Calculated properties

- BN (F-43m), S on N's site next to a vacancy of B, charge +1, spin 1/2, about Cs symmetry: DD-PBE0 on HSE06 geometries (remark: may be spin-contaminated) total boron spin population 0.03 electrons, total nitrogen spin population 0.92 electrons, total sulfur spin population 0.05 electrons
- attack of aqueous OH⁻ that breaks the Si–Si bond of the Si cluster model SiH3-SiH3, 6 additional explicit water molecules, 1 M etchant, associative mechanism: ωB97M-V/SMD//B3LYP-D4 (remark: this method missed its lab check; the change with temperature is unreliable) maximum Gibbs energy rise from the reactants or any minimum to a later transition state at 80 °C 56.9 kJ mol⁻¹, log10 of the Eyring rate constant per bond (s⁻¹) at 80 °C and 1 M etchant 4.5
- gallium(III) phosphide (GaP), vanadium-on-Ga substitution, most stable configuration of each charge state: DFT-r2SCAN (remark: not checked against measurements) isotropic elastic dipole in charge state 0 (positive for lattice expansion) 1.0 eV
- reaction TaCp2N* → TaCp2* + N* on N-terminated ε-TaN(10-11): harmonic transition-state theory on RPBE//rev-vdW-DF2 (remark: an adsorbate's ring lies on the surface, and has nearly left its metal; the saddle has no imaginary mode on a rigid slab; the barrier may be far too high, as the path may not begin at the reactant's lowest pose) log10 k_fwd (s⁻¹) at 200 °C -7.9, log10 k_fwd (s⁻¹) at 300 °C -4.4, log10 k_fwd (s⁻¹) at 400 °C -2.0
- gaseous W(OH)4, name: tetrahydroxotungsten: binary-encounter-Bethe (BEB) theory on G0W0 levels//ωB97X-D3(BJ) (remark: not checked against measurements) electron collisional ionisation rate coefficient in a Maxwellian plasma with kT_e = 2 eV 8.9e-16 m³/s, electron collisional ionisation rate coefficient in a Maxwellian plasma with kT_e = 3 eV 4.7e-15 m³/s, electron collisional ionisation rate coefficient in a Maxwellian plasma with kT_e = 5 eV 2.3e-14 m³/s, electron collisional ionisation rate coefficient in a Maxwellian plasma with kT_e = 10 eV 1e-13 m³/s
- amorphous Ga-Zn oxide (Ga:Zn = 2:1), O atom (bonded to 2 Ga and 1 Zn at 1.85 to 1.94 Å), defect-free, quenched sample 3: LAK on r²SCAN geometries (remark: such values missed their lab check; a learned potential made the glass) nuclear quadrupole coupling constant C_Q of ¹⁷O 5.38 MHz
- pristine W(100), one impact of a neutral 25 eV He atom, 0° off-normal, 0 K slab, initial line of flight 1.16 and 1.63 Å from two W atoms of the top layer, depth z positive into the slab from the outermost host atom: r²SCAN molecular dynamics (remark: one trajectory, not a mean) projectile–nearest-atom separation at 0.4 fs 3.52 angstrom, projectile–nearest-atom separation at 2.3 fs 2.92 angstrom, projectile–nearest-atom separation at 4.1 fs 2.33 angstrom, projectile–nearest-atom separation at 6 fs 1.80 angstrom, projectile–nearest-atom separation at 8 fs 1.38 angstrom, projectile–nearest-atom separation at 10.3 fs 1.33 angstrom
- bixbyite In2O3 (Ia-3), Co on In's site, on the In site with 6 O neighbours at a mean 2.18 Å, net spin 1 μB at charge +1 and 2 μB at charge 0, in a metastable form at charge 0: DD-r²SCAN (remark: a lower electronic state was found; such barriers missed their lab check, and real ones can be far lower) Marcus barrier for conduction-band electron capture by the +1 charge state 0.31 eV
- added rhodium atom in sp²-hybridized amorphous BN, charge state +1, averaged over cells: r²SCAN+rVV10 on r²SCAN geometries (remark: not checked against measurements; the glass is a bond-switching model; the guest binds to a flaw of the glass in some cells; a saddle is unconfirmed) energy barrier to migrate 10 Å from the most stable site 2.67 eV
- acetylacetone (enol) adsorbed on fluorinated wurtzite ZnO(0001), with 5.6 bridging F per nm², coverage 0.92 per nm², intact: r²SCAN+rVV10 (remark: the slab has an unscreened polarization field; a bond of the surface opens) slab deformation energy 1.57 eV, adsorbate strain energy (distortion/interaction analysis) 1.48 eV, ΔE_int of the deformed adsorbate and slab -4.87 eV, ΔEc,nl on adsorption (nonlocal dispersion term) -0.47 eV
- clean Cu2O(111) slab, C atom (bonded to 3 H and C; one of 2 alike) of intact adsorbed iPrOH, coverage = 0.81/nm2: r²SCAN ΔSCF on r²SCAN+rVV10 geometries (remark: not checked against measurements; another termination may be more stable; the surface is metastable, as it has a lower form; includes a rearrangement of the slab) C 1s XPS binding-energy shift relative to C bonded to 3 H and C in gaseous propan-2-ol, mean over 2 such atoms -0.36 eV, initial-state part of the C 1s shift (relative to C bonded to 3 H and C in gaseous iPrOH, a mean over 2 such atoms) 1.23 eV, final-state (screening) part of the C 1s shift (relative to C bonded to 3 H and C in gaseous iPrOH, a mean over 2 such atoms) -1.59 eV
- hydroxylated (101) face of α-cristobalite SiO2 with 4.9 OH nm⁻² present as single silanols, band of the O-H stretch of hydrogen-bonded OH bonded to Ge (the higher in wavenumber of 2 such; one mode per cell) at the reacting site before the step Ge-O-H* + Hf(NMe2)4 → Ge-O-Hf(NMe2)3* + HNMe2 (earlier: GeCl4 binds at O-H and loses Cl as HCl, then H2O replaces the grafted group's Cl with OH, releasing HCl (three times)), computational cell 1.6 nm² in area: DFT-PBEsol average length of the stretching bonds 0.996 angstrom
- α-aluminum oxide (R-3c, rhombohedral), Si–Ge defect pair (Si_Al–Ge_Al), charge +1, spin 1/2, about C1 symmetry, nucleus: O with 3 Al at 1.85 to 1.97 Å and 1 Ge at 1.94 Å, 1.94 Å from the atom with the most spin: DFT-HSE06 (remark: this charge is never the stable one; the sign means little, as η is near 1) ¹⁷O quadrupole coupling constant 2.54 MHz, nuclear quadrupole coupling asymmetry η 0.92
- I adsorbed on clean Si(100)-p(2×2) with tilted dimers, 8.5 atoms/nm², reaction 1/2 I2(g) → I(surface), periodic surface cell, 1.18 nm² in area: rev-vdW-DF2//r²SCAN+rVV10 (remark: r2SCAN+rVV10 missed its lab check on metals; a rebuilt layer, which a real surface needn't reach) cumulative average reaction energy up to this coverage, starting from zero -1.33 eV, mean energy of reaction for raising the coverage from 6.8 per nm² to this value 0.34 eV
- NiSi2 (Fm-3m), randomly placed F atoms on Si sites, 5.8 per 100 lattice sites, or 9% of the Si sites: DFT-PBEsol (remark: many defects may have changed form on relaxing; not fully relaxed) density 4.78 g/cm3, volume change relative to the perfect crystal with the same number of lattice sites (uncertainty at least 0.5 percentage points) 0.5 %
- O vacancy near the interface of orthorhombic Hf0.5Zr0.5O2(100) on amorphous Al2O3, 3-coordinated site (all Al) in amorphous Al2O3, 3.4 Å away from interface 1: TASK (remark: one site in one model; the defect moves or rebonds away from this site; a lower structure may be missing; the same calculation in HSE06 missed its lab check) ε(+2/0) − E_VBM (orthorhombic Hf0.5Zr0.5O2) 4.29 eV
- IrCl(CO)3 adsorbed on Si-terminated IrSi(011) (axes b < a < c) precovered with 7.6 Si per nm², 1.57 nm² cell: r²SCAN+rVV10//rev-vdW-DF2 (remark: the same calculation in rev-vdW-DF2 missed its lab check on clean surfaces; an adsorbed state may be short-lived; it may split as it lands) binding energy to the surface (negative if bound) -3.39 eV, ΔE_ads relative to the clean surface (positive = weaker adsorption) 0.05 eV
- gallium(III) nitride (GaN), Mg–Li defect pair (Mg_Ga–Li_Ga), most stable configuration of each charge state: DD-r²SCAN (remark: the pair may not be bound; not checked against measurements) Ω_rel for q = -2 with EF at the valence-band maximum 5.6 Å³, relaxation volume at charge -2, Fermi level at the bottom of the conduction band -6.4 Å³, change in formation energy per unit tensile biaxial strain in the (001) plane for charge state -2 with the Fermi level at the valence band maximum -121 meV/%, rate of change of the formation energy with uniaxial-stress tensile strain along [100], q = -2, Fermi energy at the valence band edge, lowest value over orientations -41 meV/%, maximum strain derivative of the defect formation energy over orientations, uniaxial tension along [100], charge state -2, Fermi level at the VBM -39 meV/%
- the aqueous oxidation of the Ge-Ge bond of Ge(OH)2-Ge on an edge of a ten-atom cage cut from germanium and capped with H, as on a (100) face (a cluster model of germanium) by H2O2, 3 further explicit waters, etchant at 1 mol/L, one-step oxidation: ωB97M-V/SMD//B3LYP-D4 (remark: this method missed its lab check; the change with temperature is unreliable; ωB97M-V's barriers for Ge and SiGe are far above those from measured etch rates) maximum Gibbs energy rise from the reactants or any minimum to a later transition state at 80 °C 142.8 kJ mol⁻¹, log10 of the Eyring rate constant per bond (s⁻¹) at 80 °C and 1 M etchant -8.3
- SiHCl3(ads) → SiHCl2(ads) + Cl(ads) on Si-terminated CoSi2(111), iPr-dad-precovered at 0.7 nm⁻², 1.49 nm² cell, iPr-dad: 1,4-diisopropyl-1,4-diazabutadiene: r²SCAN+rVV10//rev-vdW-DF2 (remark: not checked against measurements) reaction energy for separately adsorbed reactants and products -1.10 eV
- HfZrO4 (P-1), Be on Zr's site, an ordered alloy: DFT-r2SCAN N_unpaired (q = +2) 0.0, N_unpaired (q = +1) 1, N_unpaired (q = 0) 0.0, N_unpaired (q = -2) 0.0
- a-In-Ga-O (cation ratio In:Ga = 2:1), O atom (bonded to 2 In and 2 Ga at 1.90 to 2.30 Å), sample 4, generated by quenching, no defect introduced: LAK on r²SCAN geometries (remark: such values missed their lab check; a learned potential made the glass) nuclear quadrupole coupling constant C_Q of ¹⁷O 2.88 MHz
- amorphous In-Ga-Zn oxide (In:Ga:Zn = 1:4:1), O atom (bonded to 1 In and 2 Ga; 3.62 Å from the defect) at interstitial H (charge +1; as a hydroxyl; nearest metals Ga at 2.4 Å, Ga at 2.6 Å, In at 2.6 Å, Zn at 2.8 Å and In at 3.3 Å): LAK on r²SCAN geometries (remark: such values missed their lab check; a learned potential made the glass; includes a lasting rearrangement of the glass) nuclear quadrupole coupling constant C_Q of ¹⁷O 4.82 MHz
- clean niobium (110) surface, ordered monolayer of the phosphonic acid C4H11O3P (R-PO(OH)2 → RPO3H* + ½ H2, R = butyl), grafting density 4.34 molecules/nm², 1 per simulation cell: optB88-vdW on rev-vdW-DF2 geometries (remark: this kind of calculation missed its lab check; such changes were mostly too negative; noisy by about 0.05 eV) WF shift vs. uncoated substrate -2.32 eV